Crystal, System, Theory, Remark, "Vacuum level shift relative to the unmodified surface, referenced to the electrostatic potential deep in the slab [eV]"
rearranged clean β-Si3N4(0001) following N → 3 F substitution at 4.0 sites/nm², cell area 1.50 nm², HSE06//r2SCAN+rVV10, "a rebuilt layer, which a real surface needn't reach", 1.22
"(001) surface of hydroxylated monoclinic HfO2, 7.6 bridging OH groups per nm², following adsorption of 1.9 HCl per nm²", cell area 1.05 nm², HSE06//r2SCAN+rVV10, -, 0.46
"HF-covered hydroxylated anatase TiO2(001) (terminal OH density 4.7 nm⁻², HF coverage 4.7 nm⁻²)", cell area 1.28 nm², RPBE//r2SCAN+rVV10, "a rebuilt layer, which a real surface needn't reach", -0.35
"hydroxylated α-Al2O3(0001), with 15.3 bridging OH per nm², after replacing 10.2 OH per nm² by Cl", 1.37 nm² cell, rev-vdW-DF2//r2SCAN+rVV10, "a rebuilt layer, which a real surface needn't reach", 2.99
"partially F-substituted Si(110):H (one H per top Si atom, 9.6 H nm⁻² exchanged for F)", cell area 1.25 nm², RPBE//r2SCAN+rVV10, r2SCAN+rVV10 missed its lab check on level shifts, 1.62
rearranged model of free-OH-bearing amorphous SiO2 with HCl adsorbed at an areal density of 0.7 nm⁻², cell area 1.45 nm², HSE06//r2SCAN+rVV10, "a rebuilt layer, which a real surface needn't reach; one patch of a glass that a learned potential made", 0.24
"4H-SiC(0001), with one H on each top Si atom, after adsorbing 6.1 HF per nm²", cell area 0.98 nm², HSE06//r2SCAN+rVV10, "a rebuilt layer, which a real surface needn't reach; on the hexagonally stacked one of this polytype's two terraces; r2SCAN+rVV10 missed its lab check on level shifts", 0.77
"bixbyite-type In2O3(111) prehydroxylated with 3.4 OH/nm² in bridge sites, after uptake of 2.3 HCl/nm²", cell area 1.78 nm², HSE06//r2SCAN+rVV10, "a rebuilt layer, which a real surface needn't reach", 1.11
"2×1 dimer-reconstructed (100) face of Si0.5Ge0.5, with one H bonded to each dimer atom, once it has adsorbed 3.3 × 10¹⁴ O cm⁻²", cell area 1.23 nm², rev-vdW-DF2//r2SCAN+rVV10, "a rebuilt layer, which a real surface needn't reach; one random arrangement of the alloy; r2SCAN+rVV10 missed its lab check on level shifts", 0.06
"AlN(10-10) slab, initially bare, with Cl surface coverage of 6.5 atoms per square nanometre", cell area 0.93 nm², rev-vdW-DF2//r2SCAN+rVV10, "a rebuilt layer, which a real surface needn't reach", 1.52
"Cl-substituted m-ZrO2(-111), initially bare, with 6.8 O per nm² removed and 2 Cl added for each", cell area 1.33 nm², HSE06//r2SCAN+rVV10, "a rebuilt layer, which a real surface needn't reach", 1.60
surface formed by adsorbing HBr on bare MgO(100) at an areal density of 8.5 nm⁻², cell area 1.41 nm², HSE06//r2SCAN+rVV10, "a rebuilt layer, which a real surface needn't reach", 2.51
"originally adsorbate-free Ge(100) with buckled dimer rows in p(2×2) order, with 0.8 O nm⁻² added by adsorption", cell area 1.28 nm², RPBE//r2SCAN+rVV10, "a rebuilt layer, which a real surface needn't reach; r2SCAN+rVV10 missed its lab check on level shifts", 0.05
restructured amorphous InGaZnO4 surface bearing OH groups following uptake of 6.9 HF per nm², cell area 1.16 nm², rev-vdW-DF2//r2SCAN+rVV10, "a rebuilt layer, which a real surface needn't reach; one patch of a glass that a learned potential made", 0.48